Simulation summary

With r2SCAN meta-GGA, we obtain for SrZn<sub>3</sub>Ge<sub>2</sub> (space group C2/m, monoclinic) an average volume of strontium atoms by Bader partitioning of 19.6 Å^3, an average volume of zinc atoms by Bader partitioning of 16.0 Å^3 and an average volume of germanium atoms by Bader partitioning of 25.5 Å^3.

Calculations on KTlAg<sub>2</sub>Cl<sub>6</sub> (space group R3, rhombohedral) with r2SCAN+rVV10 yield an average volume of potassium atoms by Bader partitioning of 20.7 Å^3, an average volume of thallium atoms by Bader partitioning of 18.1 Å^3, an average volume of silver atoms by Bader partitioning of 19.7 Å^3 and an average volume of chlorine atoms by Bader partitioning of 30.0 Å^3.